Calculated properties

Q: What does rev-vdW-DF2 give for the reaction Al(CH3)ClI* → AlClI* + CH3* on Al-terminated γ-TiAl(110) (remark: this method missed its lab check)?
A: The activation barrier from the adsorbed reactant is 0.32 eV and the energy of the transition state relative to the gas-phase reactant is -1.50 eV.

Task: estimate the rev-vdW-DF2 result for CH2NH* dissociation to CHNH* and H* on the Mo/N termination of β-Mo2N(001) (remark: this method missed its lab check).
Answer: activation barrier from the adsorbed reactant 0.40 eV and energy of the transition state relative to the gas-phase reactant -2.13 eV

Task: estimate the r²SCAN+rVV10//rev-vdW-DF2 result for *CH3CH → *CH2CH + *H on Mo5Si3(110) (Si-terminated) (remark: the same calculation in rev-vdW-DF2 missed its lab check).
Answer: activation barrier from the adsorbed reactant 0.93 eV

Task: estimate the optB88-vdW//rev-vdW-DF2 result for the dissociation of adsorbed CH3CH2CHCH2 into adsorbed CH3CHCHCH2 and H on Ir(211) (remark: the same calculation in rev-vdW-DF2 missed its lab check).
Answer: activation barrier from the adsorbed reactant 0.21 eV and energy of the transition state relative to the gas-phase reactant -1.88 eV